Q: What does HSE06@PBE give for the (010) facet of Zn3SSeTe in Cm, #8 (8.2 Å thick film)?
A: The computed lowest direct band-gap energy E_dir is 2.897 eV.